Simulation summary

Calculations on a surface Ir atom (bonded to O and 9 Ir, and to I of the adsorbate; 1.1 Å below the adsorbate-free surface's top heavy atom; one of 3 alike) beside intact adsorbed HfI4 on Ir(111), with a quarter layer of O in fcc hollows (2×2) (coverage 0.98 per nm²) with PBEsol ΔSCF on r²SCAN+rVV10 geometries (remark: its lab check passed, but had no case like this; partly dissociated, with a bond stretched by over 18%; at best metastable, as a reacted form is lower; a bond of the surface opens) yield an Ir 4f7/2 core-level binding energy relative to EF (calibrated against one experimental peak) of 60.70 eV and an iridium 4f7/2 core-electron binding energy shift (ΔCEBE) from the same level in the substrate of -0.11 eV.
With r²SCAN-D4//ωB97X-D3(BJ), we obtain for the gas-phase dissociative ionization e⁻ + GaCl(NMe2)2 → Ga(NMe2)2⁺ + Cl + 2 e⁻ (remark: not checked against measurements) a thermochemical reaction threshold ΔE(0 K) of 10.77 eV.
With transition-state theory on optB88-vdW//r²SCAN+rVV10, we obtain for tetrakis(dimethylamido)hafnium adsorbed on a full inhibitor layer of bis(dimethylamino)dimethylsilane (bound by SiMe2(NMe2)2 + H* → SiC4H12N* + C2H7N; 1.4 per nm²), less one molecule per cell, on Cu2O(100) with 5.6 bridging OH per nm² (a model of copper's native oxide) (1.43 nm² cell) (remark: not checked against measurements; with estimated vibrations) an activation energy of non-dissociative desorption at 250 °C (Arrhenius) of 1.49 eV, a log10 of the rate coefficient for molecular desorption in s⁻¹ at 150 °C of 4.5, a log10 of the rate coefficient for molecular desorption in s⁻¹ at 250 °C of 7.9 and a log10 of the rate coefficient for molecular desorption in s⁻¹ at 350 °C of 10.2.
Calculations on tetragonal Hf₂Si (I4/mcm) with optB88-vdW//rev-vdW-DF2 yield an enthalpy of formation of -0.67 eV per atom. When it is measured, the formation enthalpy is -0.65 eV/atom (298 K).
With HSE, we obtain for O vacancy decorated with 2 F atoms near the amorphous Al₂O₃/amorphous InGaZnO₄ interface (0.7 Å into the amorphous InGaZnO4 from interface 2) (remark: one site in one model; a lower structure may be missing; not checked against measurements) an Eb relative to 2 free F atoms (positive if bound), at fixed charge q = +2 of 7.19 eV, a binding energy against dissociation into 2 free F atoms (positive = bound), at EF = EV of amorphous InGaZnO₄ of 7.19 eV, a total binding energy with respect to 2 isolated F atoms (positive = stable), Fermi level at the middle of the a-InGaZnO₄ band gap of 7.19 eV and a passivation energy gain relative to 2 free F atoms (positive = bound), for the Fermi level at EC in a-InGaZnO₄ of 9.72 eV.
Calculations on the reaction SiH2I2 → SiHI2* + H* at a full inhibitor layer of aniline (bound by aniline → C6H6N* + ½ H2; 5.4 per nm²), less one molecule per cell, on bare (111) face of copper (1.48 nm² cell, gas at 10 Pa) with transition-state theory on r²SCAN+rVV10 (remark: not checked against measurements; assumes that the H is carried off; from a constrained structure, not a true saddle; the top may be a constrained point on the way into the layer; with estimated vibrations) yield a log10(r_net / s⁻¹) per site at 250 °C, competing reactions neglected of -3.2, a log10(r_net / s⁻¹) per site at 400 °C, competing reactions neglected of -2.7 and a log10(r_net / s⁻¹) per site at 550 °C, competing reactions neglected of -2.3.
With harmonic transition-state theory on optB88-vdW//rev-vdW-DF2, we obtain for the reaction Zr(cyclo[CCHCHCHCH])* → Zr* + cyclo[CCHCHCHCH]* on Si-terminated ZrSi2(021) (axes c < a < b) (remark: the same calculation in rev-vdW-DF2 missed its lab check on barriers) a log10 of the rate constant of the forward reaction in s⁻¹ at 200 °C of -10.5, a log10 of the rate constant of the forward reaction in s⁻¹ at 300 °C of -6.3, a log10 of the rate constant of the forward reaction in s⁻¹ at 400 °C of -3.3 and a common logarithm of the rate constant of the back reaction in s⁻¹ per site, at 300 °C and unit coverages of 2.7.
Calculations on the reaction Ru(cymene)(tmm)(g) + 14 (CH3)2NNH2(g) → Ru(s) + 14 CH3NCH2(g) + 14 HCN(g) + 24 H2(g) (cymene: p-cymene, tmm: trimethylenemethane) with optB88-vdW//rev-vdW-DF2 (remark: this method missed its lab check, putting depositions too far uphill) yield a ΔEel for the reaction of 24.44 eV, a Gibbs free energy of reaction at 200 °C and 1 bar partial pressure of each gas of -8.20 eV, a Gibbs free energy of reaction at 300 °C and 1 bar partial pressure of each gas of -13.55 eV and a Gibbs free energy of reaction at 400 °C and 1 bar partial pressure of each gas of -18.98 eV.
Calculations on the hydrogen-silver pair (Hᵢ–Ag_{Si}) in Si (charge +1, spin 1/2, about C1 symmetry, nucleus: Si with 4 Si at 2.35 to 2.36 Å, 3.75 Å from the atom with the most spin) with r²SCAN on HSE06 geometries (remark: the isotropic part lacks core polarization) yield a ²⁹Si isotropic hyperfine coupling constant of -22.8 MHz and an axial component b of the ²⁹Si hyperfine tensor (A∥ = a + 2b) of -4.95 MHz.
Calculations on the gas-phase dissociative ionization e⁻ + Mg(allyl) → Mg + allyl⁺ + 2 e⁻ with B2GP-PLYP-D3(BJ)//ωB97X-D3(BJ) (remark: not checked against measurements) yield a thermochemical reaction threshold ΔE(0 K) of 8.56 eV.
With binary-encounter-Bethe (BEB) theory on Hartree-Fock orbitals with an ωB97M-V threshold, we obtain for gaseous Co(PF3)2 (name: bis(trifluorophosphine)cobalt) (remark: not checked against measurements; its ionization threshold is unsure; Hartree-Fock's electronic state may differ from DFT's) a σ_ion (total, electron impact, 50 eV) of 10.1 Å², a σ_ion (total, electron impact, 70 eV) of 12.0 Å², a σ_ion (total, electron impact, 100 eV) of 12.9 Å², a σ_ion (total, electron impact, 200 eV) of 11.9 Å², a σ_ion (total, electron impact, 500 eV) of 8.06 Å² and a σ_ion (total, electron impact, 1000 eV) of 5.19 Å².
With PBEsol on r²SCAN+rVV10 geometries, we obtain for Hf-alloyed anatase TiO₂ with 1 Hf on the Ti sublattice per 8 formula units ((101) film at 0% biaxial strain, space group P-42m, the ideal anatase cell's axes) (remark: this method missed its lab check) an a-axis high-frequency permittivity ε∞ of 6.50, a bb component of the electronic dielectric tensor of 6.50 and an electronic (ion-clamped) permittivity along c of 5.91.
Calculations on a free-standing Hf₀.₅Zr₀.₅O₂ slab (parent phase: monoclinic P21/c, orientation: (100), cation layers: 6) (Hf and Zr in alternate planes, with 1 × (O replaced by 2 F) on each face per 27 Å² cell) with one-shot HSE06 on r²SCAN+rVV10 orbitals and geometries (remark: this method missed its lab check; the k-mesh can miss a band edge) yield an E_vac − E_VBM(bulk) on the side with the higher vacuum level of 9.83 eV and a bulk-based ionization potential (IP) of the surface with lower E_vac of 9.72 eV.
With ωB97M-V//ωB97X-D3(BJ), we obtain for the gas-phase dissociative electron attachment e⁻ + GeMe2(SiH3) → GeMe2 + SiH3⁻ (remark: not checked against measurements; a structure keeps a stray imaginary mode) a thermochemical reaction threshold ΔE(0 K) of 0.42 eV.
Calculations on hexagonal Pd₅Sr (P6/mmm) with r²SCAN (remark: not checked against measurements) yield a square of the intraband plasma energy along the a axis of 18.3 eV² and a (ħω_p,c)² of 28.9 eV².
Calculations on O interstitial in amorphous In-Zn-O (In:Zn = 1:2) (at a site where it rests at charge 0 as a peroxide ion, with O bonded to In at 2.18 Å, In at 2.23 Å, In at 2.32 Å, and O bonded to Zn at 2.02 Å, Zn at 2.05 Å, Zn at 2.27 Å, Fermi level at the conduction band minimum, against ½O2) with r²SCAN (remark: a learned potential made the glass; not checked against measurements, and a related check on crystals missed; one site in one model) yield a charged-state formation energy (q = -2) of -0.31 eV.